Computed values

K4Cu2SbBi (Amm2) was studied in DFT (r2SCAN), where its lattice constant a equals 6.295 Å, its lattice constant b equals 10.62 Å and its lattice constant c equals 7.971 Å. Zn substituting for Ni (site 3 of 5) in Ni12Sn3Bi (P4/mmm) (4.17% Zn) was studied in DFT (r2SCAN), where its lattice constant a equals 3.746 Å, its lattice constant c equals 14.72 Å, its mean distance from the doped site to its 12 nearest neighbours equals 2.624 Å and its change in volume per atom equals 1.000 %. Ruthenium replacing tin (Ru_Sn) in intermetallic Ta3Sn (Pm-3n) (1 out of 8) was studied in DFT (r2SCAN), where its lattice constant a equals 5.274 Å, its mean distance from the doped site to its 12 nearest neighbours equals 2.895 Å and its change in volume per atom equals -1.082 %. Phosphorus replacing selenium (P_Se) (site 2 of 3) in BaSe3 (barium selenide) (P21212) (1 out of 24) was studied in DFT (r2SCAN), where its lattice constant a equals 8.754 Å, its lattice constant b equals 10.70 Å, its lattice constant c equals 5.307 Å, its mean distance from the doped site to its nearest neighbour equals 2.266 Å and its change in volume per atom equals 0.418 %. Bismuth replacing magnesium (Bi_Mg) in MgZn2Se2Te (Imm2) (1 out of 5) was studied in hybrid DFT (HSE06), where its lattice constant a equals 4.163 Å, its lattice constant b equals 12.90 Å, its lattice constant c equals 5.976 Å, its mean distance from the doped site to its 4 nearest neighbours equals 2.996 Å and its change in volume per atom equals 2.098 %. In2GaSb3 (indium gallium antimonide) (P3m1) was studied in DFT (r2SCAN), where its lattice constant a equals 4.525 Å and its lattice constant c equals 22.43 Å. Within DFT (r2SCAN), intermetallic TiPt2Cu (I4/mmm) is found to have a lattice constant a of 3.926 Å, a lattice constant c of 7.407 Å, a density of 14.59 g/cm³, a mean distance to the nearest neighbour of 2.699 Å and a shortest distance between two atoms of 2.699 Å. Vanadium replacing tantalum in Ti2TaSi6 (titanium tantalum silicide) (C222) (1 out of 4) was studied in DFT (r2SCAN), where its lattice constant a equals 4.713 Å, its lattice constant b equals 8.154 Å, its lattice constant c equals 6.537 Å, its mean distance from the doped site to its 10 nearest neighbours equals 2.628 Å and its change in volume per atom equals -1.156 %.